Calculated properties

| formula | space group | system | theory | result |
|---|---|---|---|---|
| ZrLiSb(001) surface | P4/nmm | - | DFT-r2SCAN | work function 3.29 eV |
| Pd5In2Al | Pbam | - | DFT-r2SCAN | bulk modulus 152 GPa |
| Hf3MgN4(101) surface | C2/m | - | DFT-r2SCAN | work function 1.82 eV |
| Fe4MnSi3(001) surface | Cmcm | slab: large | learned potential, on a structure that it relaxed and DFT didn't | adsorption energy of COOH by a learned potential, on a structure that it relaxed and DFT didn't -1.17 eV; adsorption energy of HCOO by a learned potential, on a structure that it relaxed and DFT didn't -2.03 eV; adsorption energy of COOH less that of HCOO by a learned potential, on a structure that it relaxed and DFT didn't 0.861 eV |
| Zr7N8 | P-1 | interstitial B | DFT-r2SCAN | binding energy of one added B atom -1.91 eV; volume that one added B atom takes up 0.5 Å³; change of the cell's net moment with one B atom added 0.00 μB |
| Pd4Mn(121) surface | I4/m | - | DFT-r2SCAN | surface energy 1.50 J/m² |
| InNaTe2 | I4/mcm | - | HSE06+D3 | magnetic moment 0.00 μB per atom |
| Tb32BePo31 | Pm-3m | - | r²SCAN+rVV10 | volume 31.2 Å³ per atom |